DFT results

| Compound | Symmetry | Functional | VB effective density of states at 300 K [cm^-3] | Splitting between the top valence band and the next same-spin band [eV] | Absolute energy difference between the majority- and minority-spin VBMs [eV] |
|---|---|---|---|---|---|
| Li2Tl3NpS6 | C2/m, #12 | r2SCAN meta-GGA | 3.8e+19 | 0.16 | 0.01 |
| Na2UBr6 | P-3m1, #164 | r²SCAN+U | 8.5e+20 | 0.00 | 0.70 |
| Li5Fe3O2F10 | P1, #1 | r²SCAN+U | 1.7e+20 | 0.88 | 0.18 |
| KCr5Se8 | C2/m, #12 | r2SCAN meta-GGA | 6.4e+19 | 0.05 | 0.31 |
| Cu2(HF)2(HF2)F2 | C2/c, #15 | r2SCAN meta-GGA | 1.1e+21 | 0.00 | 1.23 |
| Ca4Al3CrSiBO14 | P1, #1 | r²SCAN+U | 5.8e+20 | 0.10 | 0.90 |
| Gd4VO4Se4 | C2/m, #12 | r2SCAN meta-GGA | 3e+20 | 0.01 | 0.03 |
| K6FeBr8 | I4/mmm, #139 | r²SCAN+U+rVV10 | 4.7e+20 | 0.73 | 0.39 |